Calculated properties

When the etch step (*O)SiF3 + HCl(g) → *OH + SiClF3(g) (HCl breaking the last Si-O back bond; once the site has reacted with 2 HF) on a-SiO2 with a free-OH surface coverage of 1.4 groups/nm² (Si site with initial Si-F bond lengths of 1.56, 1.57 and 1.58 Å and Si-O of 1.59 Å, cleavage of the 1.59 Å bond, 1.45 nm² surface cell) is calculated with HSE06-D3(BJ)//r2SCAN+rVV10 with a CCSD(T) cluster correction (remark: not checked against measurements; one patch of a glass that a learned potential made; one site of one small amorphous model; the surface is metastable, as it has a lower form), the adsorption energy before reaction (negative if bound) is -0.37 eV, the reaction energy (from the separated reactants to the separated products) is 0.69 eV, the reaction energy (from the separated reactants to the adsorbed products, before desorption) is 0.17 eV and the desorption energy of the gaseous product is 0.51 eV. We ran rev-vdW-DF2 on SiH3Cl on the Si-terminated PtSi(011) surface (axes b < a < c) with a precoverage of 17.7 Pt per nm² (1.58 nm² of surface per periodic cell) (remark: an adsorbed state may be short-lived; it may split as it lands) and found that its shortest bond from adsorbate H to surface Pt is 1.98 Å, its longest Si-H bond length within the adsorbate is 1.53 Å and its Si-Cl bond length within the adsorbate is 2.08 Å. We ran HISS on a •N≡Ga2Al dangling bond with an added F, near the interface of Si3N4 on polar-face Al0.25Ga0.75N (1.1 Å inside Al0.25Ga0.75N from interface 2, Si3N4/Al0.25Ga0.75N on the (000-1) N face) (remark: one site in one model; one charge is only metastable; a lower structure may be missing; a nearby site is lower; a lower state of another sort isn't counted; involves a charge at which the stack's own anions bond to each other; the carrier is trapped on other atoms nearby; the same calculation in HSE06 missed its lab check) and found that its transition level above valence band of Al0.25Ga0.75N (+3/+2) is -0.75 eV. When a single platinum adatom at a close-packed step of Ir(100) is calculated with transition-state theory on r2SCAN+rVV10 (remark: this method missed its lab check on barriers), the rate per path of hopping along the step's foot (25 °C) is 0.22 s⁻¹, the rate per path of hopping along the step's foot (100 °C) is 100 s⁻¹, the rate per path of hopping along the step's foot (250 °C) is 110000 s⁻¹ and the rate per path of hopping along the step's foot (400 °C) is 5e+06 s⁻¹. We ran CCSD(T)//ωB97X-D3(BJ) on the gas-phase dissociative ionization e⁻ + GaCl2(NEtMe) → GaCl(NEtMe)⁺ + Cl + 2 e⁻ (remark: not checked against measurements) and found that its thermochemical threshold energy at 0 K is 11.32 eV. We ran r2SCAN+rVV10 on a shorted thin-film capacitor of wurtzite-structured Al0.67Sc0.33N(0001) with Ti-terminated TiN(111) as top and bottom electrodes (8 cation planes thick, ordered alloy with zigzag chains of the rarer cation, rock-salt TiN strained to fit the film, abrupt single-domain model, with Mo in place of the metal of the electrode's first plane at its top interface, polarized away from the top interface, planes counted from the interface that the polarization points away from) (remark: not checked against measurements; the electrode is strained by up to 5.6%; an electrode reconstructed) and found that its density of states at the Fermi level in cation plane 7 is 0.0080 per eV per cation and its density of states at the Fermi level in cation plane 8 is 0.038 per eV per cation. We ran r2SCAN ΔSCF on r2SCAN+rVV10 geometries on a surface Zn atom (bonded to 3 O, and to O of the adsorbate; 1.3 Å below the adsorbate-free surface's top heavy atom) beside intact adsorbed hexafluoroacetylacetone (enol) on hydroxylated w-ZnO(0001) with a bridging OH coverage of 5.6 nm⁻² (adsorbed at an areal density of 0.92/nm²) (remark: its lab check passed, but had no case like this; the slab has an unscreened polarization field; the slab's own field lowers the top's lines by roughly 0.2 eV against the substrate's; a bond of the surface opens) and found that its core-level Zn 2p3/2 binding-energy shift (relative to the substrate's own line) is 0.01 eV and its initial-state part of the Zn 2p3/2 shift (relative to the substrate's own line) is -0.32 eV. When the reaction Ni(CH2CHCH2)(Cp)* → Ni(Cp)* + CH2CHCH2* on Ni/Si-terminated NiSi(111) precovered with 2.6 Si per nm² (1.16 nm² of surface per periodic cell) is calculated with rev-vdW-DF2, the zero-point correction to the forward barrier is 0.01 eV. When the C54 TiSi2 (131) twin boundary with Sn substituting for Ti (solute loading 1.37 atoms nm⁻², a the shortest axis, c the longest) is calculated with DFT (PBEsol) (remark: not checked against measurements), the segregation energy from the same sort of site in bulk TiSi2 (negative if bound) (most stable site) is -0.50 eV. When a Zn atom (bonded to 4 O; 3.77 Å from the defect) at an O vacancy holding one H (charge +1; as H on metal; the missing O was bonded to 2 In and 2 Zn; nearest metals Zn at 1.7 Å, In at 2.0 Å, In at 2.6 Å, Zn at 2.8 Å and Zn at 3.0 Å) in a-InGaZnO (In:Ga:Zn = 5:1:6) is calculated with DFT (r2SCAN) (remark: such values missed their lab check; a learned potential made the glass; the sign means little, as η is near 1), the quadrupole coupling C_Q of ⁶⁷Zn is -11.9 MHz and the field-gradient asymmetry η is 0.90. We ran HSE06 on r2SCAN geometries on a Ga atom (bonded to 4 O; 3.59 Å from the defect) at an O vacancy (charge +2; the missing O was bonded to 1 In and 2 Ga; nearest metals In at 2.4 Å, Ga at 2.5 Å, Ga at 2.6 Å, Ga at 2.8 Å and Ga at 3.2 Å) in a-In-Ga-O (cation ratio In:Ga = 1:2) (remark: such values missed their lab check; a learned potential made the glass; includes a lasting rearrangement of the glass) and found that its quadrupole coupling C_Q of ⁷¹Ga is 19.3 MHz. When Y/V-codoped HfO2 in the antipolar Pbca phase, 9.38 cation% Y and 9.38 cation% V (zero stress, one Hf26Y3V3O64 special quasirandom structure (SQS)) is calculated with r2SCAN+rVV10, the effective coordination number of Y is 6.8, the mean bond length of Y is 2.259 Å, the effective coordination number of Hf is 6.8, the mean bond length of Hf is 2.130 Å, the effective coordination number of V is 5.1 and the mean bond length of V is 1.903 Å.